First-principles data

compound & case & method & remark & initial-state Ga 1s binding-energy shift (relative to its element's mean in the defect-free film) [eV] & initial-state Ga 1s binding-energy shift (relative to the same atom without the defect) [eV] \\
\hline
reduced-density amorphous InGaZnO$_4$ (ρ = 5.53 g cm⁻³) & Ga atom (bonded to 4 O; to 5 O without the defect; 2.80 Å from the defect) at an O vacancy holding two H (charge +2; as one H on metal and a hydroxyl; the missing O was bonded to 1 Ga and 2 Zn; nearest metals Ga at 2.1 Å, Zn at 2.2 Å, Zn at 2.5 Å, Zn at 3.3 Å and Ga at 3.9 Å) & DFT-r2SCAN & not checked against measurements; a learned potential made the glass; without the cell's charged background, about 0.2 eV higher per unit of positive charge; with the core hole its sign may differ & 0.17 & 0.39 \\